Simulation summary

LiOH·2H2O (I4cm)
functional: r²SCAN+rVV10
E_form: -1.3 eV/atom